{"compound": "cesium silver rhodium chloride Cs2AgRhCl6", "space_group": "P-3m1", "method": "DFT (PBEsol)", "CBM effective mass [m₀]": 1.50}
{"compound": "Li2HgSiSSe3", "space_group": "Cm", "method": "DFT (r2SCAN)", "CBM effective mass [m₀]": 0.20}
{"compound": "InAl3As2Sb2", "space_group": "R3m", "method": "DFT (r2SCAN)", "CBM effective mass [m₀]": 0.09}
{"compound": "MgZn2Hg3S5Se", "space_group": "Cm", "method": "DFT (r2SCAN)", "CBM effective mass [m₀]": 0.11}